With r2SCAN, we obtain for Sr2Ir7In12 (P-6) a g(E_F) of 0.51 per eV per atom.
Calculations on Hf6MoSb2 (P-62m) with r2SCAN yield a g(E_F) of 0.55 per eV per atom.
Calculations on Cu2Ga3La (P6/mmm, #191) with r2SCAN yield a g(E_F) of 0.29 per eV per atom.
With r2SCAN, we obtain for BaCoRhAs2 (I-4m2) a g(E_F) of 0.51 per eV per atom.
With r2SCAN, we obtain for LaRh3Pd2 (P6/mmm) a g(E_F) of 0.79 per eV per atom.
With r2SCAN, we obtain for PdSi2Y6 (P-62m, #189) a g(E_F) of 0.72 per eV per atom.
With r2SCAN, we obtain for GaTiV4 (Cmmm, #65) a g(E_F) of 0.62 per eV per atom.
Calculations on ScWCr (Imma) with r2SCAN yield a g(E_F) of 1.00 per eV per atom.
With r2SCAN, we obtain for Ga3Pd2Sc2 (C2/m, #12) a g(E_F) of 0.57 per eV per atom.
Calculations on In3Ir2La2 (C2/m, #12) with r2SCAN yield a g(E_F) of 0.55 per eV per atom.
With r2SCAN, we obtain for Cu4Pt2Sr3 (C2/m, #12) a g(E_F) of 0.32 per eV per atom.
Calculations on Co3Fe3Si2 (Pmmm, #47) with r2SCAN yield a g(E_F) of 0.26 per eV per atom.
Calculations on ZrNiPdZn (F-43m) with r2SCAN yield a g(E_F) of 0.61 per eV per atom.
Calculations on BiPt3O8 (P63mc) with r2SCAN yield a g(E_F) of 0.19 per eV per atom.
With r2SCAN, we obtain for Si6V5W5 (Cm, #8) a g(E_F) of 0.63 per eV per atom.
Calculations on NSc2SnTi (P4/mmm, #123) with r2SCAN yield a g(E_F) of 0.44 per eV per atom.
With r2SCAN, we obtain for Al3IrPd2 (P4/mmm, #123) a g(E_F) of 0.24 per eV per atom.
With r2SCAN, we obtain for Ag7BiF12 (R-3, #148) a g(E_F) of 0.47 per eV per atom.
Calculations on Ag5SiS4 (Pmmn) with r2SCAN yield a g(E_F) of 0.23 per eV per atom.
Calculations on Ca2MgZn6 (P-3m1) with r2SCAN yield a g(E_F) of 0.39 per eV per atom.
Calculations on CrMn6Al5 (Cmmm) with r2SCAN yield a g(E_F) of 0.49 per eV per atom.
Calculations on IrSr2Zn (R3m, #160) with r2SCAN+rVV10 yield a g(E_F) of 0.83 per eV per atom.
With r2SCAN, we obtain for As2RuSr (P4/nmm, #129) a g(E_F) of 0.40 per eV per atom.
Calculations on B4MgY (Pbam, #55) with r2SCAN yield a g(E_F) of 0.13 per eV per atom.